Calculated properties

crystal & space group & case & method & result & experimental value \\
\hline
InAl$_2$P$_3$ & P3m1 & uniaxial strain ε = -1% along [1$\bar{1}$00] & GFN1-xTB (tight binding) & E(ε) − E(0) 0.607 meV per atom; longitudinal stress in uniaxial tension (+) or compression (−) -0.848 GPa & - \\
Sn$_4$ZnSe$_5$ & I4/mmm & at a pressure of 3 GPa & MACE-MPA-0 (machine-learned potential) & cell volume per atom 24.8 A^3/atom & - \\
ScBi$_2$FeO$_6$ & R3 & (0001) biaxial strain, ε = -1% & PBEsol+U & computed band gap 1.98 eV & - \\
sylvite (KCl) & - & at a pressure of 4 GPa & r2SCAN+rVV10 & computed direct band gap 6.364 eV & KCl (NaCl structure, Fm-3m) at ambient pressure: band gap 8.5 eV (approximate value) \\
NbTaV$_2$O$_8$ & Pm & (001) biaxial strain, ε = +1.5% & PBE & lattice parameter a 4.797 Å; b lattice parameter 3.081 Å; c lattice constant 9.308 Å; D$_{calc}$ 6.081 g/cc; mean nearest-neighbour distance 1.933 Å; smallest first-neighbour distance of tantalum 1.892 Å & - \\
B2 RuGa & Pm-3m & - & rev-vdW-DF2 & electronic density of states near the Fermi level (within about 0.2 eV) 0.963 states/eV per atom; mean Fermi speed 4.550 10⁵ m/s; shear modulus (VRH average) 90.63 GPa; E$_{VRH}$ 237.1 GPa; elastic modulus C$_{11}$ 299.3 GPa; elastic modulus C$_{12}$ 159.0 GPa & - \\
LaBiScAlO$_6$ & I$\bar{4}$ & - & SevenNet-l3i5 (machine-learned potential) & enthalpy of formation -2.77 eV atom⁻¹ & - \\
A15 Ta$_3$Sn & - & (001) biaxial strain, ε = +1.2% & PBE & electronic density of states near the Fermi level (within about 0.2 eV) 1.130 states/eV per atom; E(ε) − E(0) 5.345 meV per atom; average in-plane stress (σ$_{xx}$ + σ$_{yy}$)/2 (tensile > 0) 3.873 GPa & - \\